Calculated properties

monoclinic HfO2 (No. 14), Li substituting for Hf (Li_Hf), net spin 1 μB at charge 0 and 0 μB at charge -1 / HISS (remark: such barriers missed their lab check, and real ones can be far lower) / classical capture barrier from the configuration-coordinate curves (electron capture at charge 0) 1.41 eV / Marcus capture barrier (electron capture at charge 0) 1.21 eV
beta-Si3N4, H–P complex (H_i–P_Si), net spin 0 μB at charge +2 and 1 μB at charge +1, in a metastable form at charge +2 / DFT-HSE06 (remark: a lower electronic state was found; it has rearranged away from the named sites; one charge is never the lowest (negative U); the pair isn't bound at some charges; the carrier changes its orbital on the way; one vibration describes it poorly; from an extrapolated curve; such barriers missed their lab check, and real ones can be far lower) / classical capture barrier from the configuration-coordinate curves (electron capture at charge +2) 0.01 eV / Marcus capture barrier (electron capture at charge +2) 0.08 eV / Marcus capture barrier (hole capture at charge +1) 0.01 eV